[revPBE] MnCoAlSi in F-43m: calculated band-gap energy = 0.0 eV